At the G0W0+BSE level, Sr2TiO4 [Pbam] shows a lowest direct exciton binding energy of 0.801 eV, a lowest optically allowed excitonic transition energy of 3.892 eV and an index of refraction at 589 nm (excitons included) of 2.183. At the HSE level, Mg2PbGeSb4 [I-4] shows a calculated band gap of 0.57 eV.